DFT results

Q: What does AK13 give for tetragonal gold zinc tin sulfide Au2ZnSnS4 (I-42m, #121) (on the lattice of Ag2ZnSnS4)?
A: The median photon energy of the optical transitions is 3.869 eV.

Task: estimate the mBJ result for cubic lithium barium tantalum oxide LiBa4Ta3O12 (Im-3m, #229).
Answer: median photon energy of the optical transitions 9.624 eV

Task: estimate the rev-vdW-DF2 result for tetragonal BeCu2GeS4 (I-4, #82).
Answer: median photon energy of the optical transitions 4.576 eV

Task: estimate the DFT-PBEsol result for monoclinic lutetium niobium vanadium oxide Lu2NbVO8 (C2, #5).
Answer: median photon energy of the optical transitions 7.016 eV

Q: What does DFT-r2SCAN give for TiGeO4 (C2/m) (C2/m order with 75% unlike pairs)?
A: The median photon energy of the optical transitions is 7.356 eV and the E − E(C2/m order, 25% unlike pairs) is -10.36 meV per atom.

Q: What does DFT-PBEsol give for La2PbTiO6 (R3)?
A: The median photon energy of the optical transitions is 6.066 eV.

Task: estimate the DFT-r2SCAN result for monoclinic As2Ga2ORb2 (C2/m, #12) (on the lattice of Rb2In2As2O).
Answer: median photon energy of the optical transitions 3.778 eV

Q: What does r²SCAN+D3(BJ) give for CI4 (I-42m)?
A: The median photon energy of the optical transitions is 5.816 eV.

Q: What does SCAN give for hexagonal strontium oxide SrO (P6_3/mmc, #194) (-1% biaxial strain in the (11-20) plane)?
A: The median photon energy of the optical transitions is 9.077 eV.

Task: estimate the DFT-PBEsol result for orthorhombic AgBr2Cl2LiTl2 (Pmm2, #25) (on the lattice of Cs2LiAgBr2Cl2).
Answer: median photon energy of the optical transitions 5.739 eV

Task: estimate the mBJ result for orthorhombic calcium cadmium sulfide Ca3CdS4 (Pmmm, #47).
Answer: median photon energy of the optical transitions 6.906 eV

Q: What does AM05 give for Ni2In-type F2Sr?
A: The median photon energy of the optical transitions is 12.99 eV.

Task: estimate the TPSS result for trigonal magnesium zinc mercury arsenide Mg4ZnHgAs4 (P3m1, #156) (-1.5% uniaxial strain along [0001]).
Answer: median photon energy of the optical transitions 2.939 eV, ΔE vs. the undeformed cell 1.575 meV per atom and applied uniaxial stress (σ > 0 for tension) -1.279 GPa

Q: What does DFT-PBEsol give for orthorhombic Br3Cl4Cs4ISr2 (Amm2, #38)?
A: The median photon energy of the optical transitions is 8.581 eV.

Task: estimate the MS2 result for SrCa4MgO6 (C2/m).
Answer: median photon energy of the optical transitions 9.282 eV

Task: estimate the DFT-r2SCAN result for argyrodite ClLi6O5P.
Answer: median photon energy of the optical transitions 11.71 eV